Calculated properties

PtSe6SnTi (P312), at p = 6 GPa / PBEsol+DMFT / largest local d moment surviving at long times in the paramagnet: 0.116 μB / highest instantaneous on-site magnetic moment of the d electrons: 1.437 μB / mass enhancement factor: 1.116
hexagonal GeSb4Te7 / B1WC (remark: doubtful) / calculated Eg (direct): 0.790 eV